{"formula": "rhombohedral tin selenide Sn₂Se₃", "sg": "R-3m, rhombohedral", "case": "two-dimensional (2D) nanosheet, 3-layer slab", "xc": "HISS", "work function [eV]": 5.19}
{"formula": "triclinic Hf₃Zr₉Mo₃C₁₃F₂", "sg": "P1, triclinic", "case": "well-separated dopants", "xc": "r2SCAN", "remark": "doubtful: the cell, or its vacuum, may be too small for this result", "interaction energy of the pair (negative for attraction) [eV]": -0.731}
{"formula": "HfZrSSe3", "sg": "Cm", "xc": "rev-vdW-DF2", "theoretical band gap [eV]": 0.35}
{"formula": "cubic CrAsSe (001) surface", "sg": "P2₁3, cubic", "case": "9.0-Å-thick slab", "xc": "PBEsol", "largest spin moment on one atom [μB]": 2.902}
{"formula": "tetragonal Ta₈Sn intermetallic", "sg": "I4/mmm, tetragonal", "case": "(110) surface, 13.9-Å-thick slab", "xc": "r2SCAN", "density of states within about 0.2 eV of the Fermi level [states/eV per atom]": 0.990}
{"formula": "monoclinic Y₃Cu₉Al₂ intermetallic", "sg": "C2/m, monoclinic", "case": "neutral point defect Al_Cu (10-fold site), 28-atom simulation cell, with respect to the elemental phases", "xc": "PET-MAD-S 1.6 (machine-learned potential)", "formation energy [eV]": -0.55}
{"formula": "triclinic lead cadmium tin telluride Pb₃CdSn₃Te₇", "sg": "P1, triclinic", "case": "neutral point defect Te_Pb (site 2 of 3), 28-atom supercell", "xc": "r2SCAN", "remark": "doubtful: the cells may differ in a second way, such as a distortion that only some of them made, so their differences needn't come from the stated change", "mean outward shift of the defect site's first shell of neighbours [Å]": -0.001, "largest shift of a host atom [Å]": 0.448}
{"formula": "monoclinic lead titanium oxide PbTiO₃", "sg": "P2₁/m, monoclinic", "case": "point defect Sb_Pb, site fraction 1/6", "xc": "HSE06", "lattice constant a [Å]": 6.239, "lattice constant b [Å]": 3.840, "lattice constant c [Å]": 6.763, "mean distance from the doped site to its 5 nearest neighbours [Å]": 2.317, "change in volume per atom [%]": -0.615}